{"compound": "H at an interstitial site in low-density amorphous InGaZnO₄, ρ = 5.53 g cm⁻³", "system": "structure 3, 168 atoms per cell", "method": "HSE06 (relaxed in HSE06)", "remark": "a learned potential made the glass; not checked against measurements; the RPA puts such levels lower in energy", "transition level below conduction band (+1/-1, between each charge's most stable site, counting only the hydride at -1) [eV]": -0.75, "transition level below conduction band (+1/-1, between each charge's most stable site) [eV]": -0.47}
{"compound": "freestanding monolayer h-BN with Nb substituted at the B site", "method": "r²SCAN+rVV10 + SOC", "remark": "the conduction band edge is a weakly bound state; such values missed their lab check", "transition level below conduction band (+2/+1) [eV]": 6.88, "transition level below conduction band (+1/0) [eV]": 3.78, "transition level below conduction band (0/-1) [eV]": 1.05}